Computed values

KAgF2 (P63/mmc)
functional: GW (G₀W₀@HSE06)
calculated minimum vertical band gap: 5.825 eV

Al2Se4Te (I4/m)
functional: PBEsol
calculated minimum vertical band gap: 1.766 eV

CsF5Sr2 (I4/mmm)
functional: rev-vdW-DF2
calculated minimum vertical band gap: 5.764 eV

GeSi5 (I-4m2), uniaxially strained by -2.4% along [001], zero transverse strain
functional: B1WC
calculated minimum vertical band gap: 0.996 eV